Computed values

Calculations on the (10-11) surface of Co2Ni2Cu [R-3m] (4.2 Å film) with PBEsol yield a surface energy of 2.7 J/m2. With rVV10, we obtain for the (10-10) surface of delta′-NNb (5.1 Å thick film) (remark: doubtful: it includes the strain energy of another functional's geometry) a surface energy of 2.3 J/m2. Calculations on the (100) surface of Br3CsSr [Pnma] (16.8 Å thick film) with PBEsol yield a surface energy of 0.2 J/m2. Calculations on the (11-20) surface of Al3AsGa2P4 [R3m] (7.8 Å thick film) with PET-OMAD-S (machine-learned potential) yield a surface energy of 0.9 J/m2. With PBE, we obtain for the (100) surface of FeNiSi2 [P21] (4.5 Å thick film) (remark: doubtful) a surface energy of 1.6 J/m2. Calculations on the (010) surface of O5Ta2 [Pmmn] (19.5 Å thick film) with r2SCAN+rVV10 (remark: doubtful: it includes the strain energy of another functional's geometry) yield a surface energy of 1.0 J/m2. With PBE, we obtain for the (110) surface of rocksalt BaTe (7.5 Å thick film) a surface energy of 0.5 J/m2. Calculations on the (010) surface of TiGeO4 [Cmmm] (6.4 Å film) with SevenNet-0 (machine-learned potential) yield a surface energy of 0.5 J/m2. Calculations on the (0001) surface of Ag3AuS2 [R32] (11.0 Å film) with PBE+D3 (remark: doubtful: it includes the strain energy of another functional's geometry) yield a surface energy of 0.9 J/m2. Calculations on the (11-20) surface of BInP2 [R3m] (3.6 Å thick film) with MACE-MPA-0 (machine-learned potential) yield a surface energy of 0.2 J/m2. Calculations on the (110) surface of Cu [Fm-3m] (6.2 Å thick film) with PBE yield a surface energy of 2.0 J/m2. Experimentally, Cu (Fm-3m) has a mean surface energy of 1.65 J/m². With PBE, we obtain for the (110) surface of rocksalt AlAs (13.0 Å thick film) (remark: doubtful: it includes the strain energy of another functional's geometry) a surface energy of 0.6 J/m2. Calculations on the (10-10) surface of Al3AsIn3P3Sb2 [P31m] (12.6 Å thick film) with PBE yield a surface energy of 0.2 J/m2. With PBE, we obtain for the (10-10) surface of CrPTi [P-62m] (5.5 Å thick film) (remark: doubtful) a surface energy of 2.5 J/m2. Calculations on the (11-20) surface of Co6Cu [R-3m] (6.1 Å thick film) with EAM (force field) yield a surface energy of 2.2 J/m2. With PBEsol, we obtain for the (100) surface of Sc3In2N5 [C2/m] (14.0 Å film) a surface energy of 2.9 J/m2. Calculations on the (001) surface of Ni3Ga2Sb2 [C2/m] (15.4 Å film) with PBE yield a surface energy of 0.6 J/m2. Calculations on the (11-20) surface of MgSSeZn [R3m] (4.0 Å thick film) with PET-OMAD-S+D3(BJ) (machine-learned potential) yield a surface energy of 0.6 J/m2. Calculations on the (100) surface of HfS4Zr [I-4m2] (7.6 Å thick film) with SCAN (remark: doubtful: it includes the strain energy of another functional's geometry) yield a surface energy of 0.5 J/m2. Calculations on the (100) surface of θ-Al2O3 [C2/m] (5.7 Å thick film) with PET-OMAD-S (machine-learned potential) yield a surface energy of 0.7 J/m2. Experiment gives Al2O3 (phase not stated) a mean surface energy of 0.9 J/m². Calculations on the (110) surface of zincblende BiIn (4.8 Å thick film) with PET-MAD-S 1.6 (machine-learned potential) yield a surface energy of 0.3 J/m2. Calculations on the (010) surface of monoclinic ClKO3 (8.4 Å thick film) with MACE-MPA-0 (machine-learned potential) yield a surface energy of 0.3 J/m2. Calculations on the (110) surface of C3Ge2Si3 [Fmm2] (9.5 Å thick film) with PET-OMAD-S (machine-learned potential) yield a surface energy of 1.7 J/m2. With PET-OMat-S (machine-learned potential), we obtain for the (010) surface of FeNiB2 [Amm2] (7.1 Å film) a surface energy of 2.9 J/m2. With PBE+D4, we obtain for the (0001) surface of covellite CuS [P63/mmc] (21.6 Å thick film) (remark: doubtful: it includes the strain energy of another functional's geometry) a surface energy of 0.9 J/m2. With PBE, we obtain for the (11-20) surface of AlCu2GaO4 [P-3m1] (5.9 Å thick film) a surface energy of 0.9 J/m2. Calculations on the (11-20) surface of Al5As2P3 [R3m] (5.9 Å thick film) with PET-OMAD-S+D3(BJ) (machine-learned potential) yield a surface energy of 1.2 J/m2. Calculations on the (11-20) surface of GaAlNAs [P3m1] (7.0 Å film) with PBEsol yield a surface energy of 0.1 J/m2. Calculations on the (110) surface of rocksalt InN (6.6 Å thick film) with PET-MAD-S 1.6 (machine-learned potential) yield a surface energy of 1.7 J/m2. Calculations on the (0001) surface of C40 CrSi2 [P6222] (8.4 Å film) with PBEsol (remark: doubtful) yield a surface energy of 2.2 J/m2. Calculations on the (110) surface of AlN [F-43m] (7.7 Å film) with r2SCAN (remark: doubtful: it includes the strain energy of another functional's geometry) yield a surface energy of 2.5 J/m2. Calculations on the (10-10) surface of 1T-PtTe2 (3.5 Å thick film) with PBEsol yield a surface energy of 0.4 J/m2.